Cs2PtI2Cl4 (I4/mmm) by HSE06 => calculated VBM–CBM gap 0.6 eV
RbLa(NH2)4 (C2/c) by HSE06 => calculated VBM–CBM gap 3.9 eV